First-principles data

A sheet of CrSCl (bilayer, 180° twist, Cl on top of Cr) was studied in HISS, where its net magnetic moment μ equals 1.00 Bohr magnetons per atom. Mo3Mg (space group Pm-3n) was studied in DFT-PBEsol, where its density of states within about 0.4 eV of the Fermi energy equals 0.818 states/eV per atom. Zr2FeZn (space group P4/mmm) was studied in SevenNet-l3i5 (machine-learned potential) (remark: doubtful: it relaxed to a cell whose proportions differ from the given one's by over 8%), where its elastic tensor component C11 equals 179.1 GPa, its elastic tensor component C12 equals 110.4 GPa, its elastic tensor component C13 equals 119.9 GPa, its elastic tensor component C33 equals 160.4 GPa and its elastic tensor component C44 equals -18.77 GPa. Hf2Zr2MnFe3 (space group P4/mmm) (4:4 superlattice) was studied in HISS (remark: doubtful: the cell isn't fully relaxed), where its net magnetic moment μ equals 1.10 Bohr magnetons per atom.